Computed values

| Formula | Symmetry | Case | Method | Remark | q_min (most negative stable charge) [e] |
|---|---|---|---|---|---|
| Cu2O | Pn-3m | vacancy of O next to interstitial H | hybrid DFT (HSE06) | shallow levels aren't counted | -1 |